Calculated properties

- rhombohedral LiLa₂FeO₆ (R-3): HSE06 formation energy from the elements -2.5 eV atom⁻¹
- Li2SnO3 (C2/m): PBE formation energy from the elements -1.9 eV atom⁻¹
- monoclinic Li₅V₃O₈ (P2/m): r²SCAN+U volume per atom 9 Å^3/atom
- tetragonal K₂Ti₄F₁₃ (I4mm): r²SCAN+U volume per atom 14 Å^3/atom
- hexagonal Re₄Ir₅Zn (P-6m2): PBE modulus of rigidity 166 GPa, Young modulus 424 GPa
- KLuSe2 (Fd-3m): r2SCAN crystal density 5.62 g/cc, signed distance to the hull of all other phases (positive above) 46 meV per atom, cohesive energy Ec 4.50 eV atom⁻¹
- KBaBi (Pnma): r²SCAN+rVV10 volume per atom 42 Å^3/atom
- tetragonal TiF₂ (P4₂/mnm): r²SCAN+U computed VBM–CBM gap 1.6 eV